* BeZn3Se4 (space group P-43m): PET-OMAD-S (machine-learned potential) energy of mixing from ZnSe and BeSe in the F-43m structure 13.88 meV/atom